DFT results

Compound; Space group; System; Theory; Remark; θ_D^el [K]; lab value
MgHfZr; P21/m; 2 + 2 superlattice; DFT (PBEsol); -; 297.8; -
Ir7Ni4Co; Cmmm; -; MACE-MPA-0 (machine-learned potential); -; 399.4; -
InGaP2; P3m1; 1 + 1 superlattice; MACE-MPA-0+D3(BJ) (machine-learned potential); -; 317.7; -
CdZnCa2P2; P2/m; superlattice period 2 + 2; DFT (PBEsol); -; 321.8; -
Cr4TiHf; F-43m; superlattice period 1 + 1; PET-OMat-S (machine-learned potential); -; 362.8; -
W3Nb; Immm; -; DFT (PBEsol); -; 367.3; -
Sn2Mo3V3; R-3; superlattice period 2 + 2; DFT (PBEsol); -; 438.9; -
Cu5Ti; Cmmm; -; MACE-MPA-0 (machine-learned potential); -; 330.5; -
Ni3V; Pmmn; -; PET-OMat-S (machine-learned potential); -; 483.7; -
SnCdCuAgSe2S2; C2; superlattice period 1 + 1; MACE-MPA-0 (machine-learned potential); -; 193.3; -
silver indium ditelluride; Pmn2_1; -; PET-OMat-S (machine-learned potential); -; 141.8; AgInTe2 (I-42d): Debye temperature = 155.9 K (extrapolated to 0 K)
PtRuV2; Pmmm; superlattice period 1 + 1; DFT (PBEsol); -; 362.0; -
GaIn3PtPd; Cmme; superlattice period 1 + 1; PET-MAD-S 1.6 (machine-learned potential); -; 169.0; -
InPd2Ca2; Immm; -; PET-OMAD-S (machine-learned potential); -; 250.8; -
Cd3MgSe2S2; R3m; 2 + 2 superlattice; DFT (PBEsol); -; 211.0; -
Ir2Ti; C2/m; -; DFT (PBEsol); -; 423.2; -
MoWIrPt5; Amm2; 1 + 1 superlattice; PET-OMat-S (machine-learned potential); -; 301.6; -
CrWB8; P2/m; 1 + 1 superlattice; PET-OMat-S (machine-learned potential); -; 937.6; -
ZnCdCa2S4; Pmm2; -; PET-MAD-S 1.6+D3(BJ) (machine-learned potential); -; 201.3; -
CsKAu2Cl8; C2; 1 + 1 superlattice; PET-OMAD-S+D3(BJ) (machine-learned potential); -; 122.0; -
RhRuMoW; P4mm; superlattice period 1 + 1; PET-OMat-S (machine-learned potential); -; 417.6; -
GaNiAu2; I4/mmm; -; DFT (PBEsol); -; 177.8; -
InCr2Y2; Cmmm; -; PET-OMat-S (machine-learned potential); doubtful: it relaxed to a cell whose proportions differ from the given one's by over 8%; 247.2; -
SrGeN; P4/nmm; -; DFT (PBEsol); -; 323.8; -
Ti6TeS; Amm2; superlattice period 1 + 1; PET-OMAD-S (machine-learned potential); -; 348.8; -
LaCl2I; P2_1/m; -; DFT (PBEsol); -; 203.0; -
ZnHg2TeSe2; Cmc21; -; Stillinger-Weber (force field); -; 184.9; -
Co2Mn2SiGe; P-6m2; superlattice period 1 + 1; DFT (PBEsol); -; 477.6; -
Mo4IrRhCo2; P4/mmm; 1 + 1 superlattice; DFT (PBEsol); -; 486.5; -
Zn3Cd3Se2Te4; Pm; -; PET-MAD-S 1.6 (machine-learned potential); -; 195.9; -
Zr2Hf2C; P4/mmm; superlattice period 1 + 1; PET-OMAD-S (machine-learned potential); -; 312.8; -
VMoC2; P3m1; 2 + 2 superlattice; PET-OMat-S (machine-learned potential); -; 780.3; -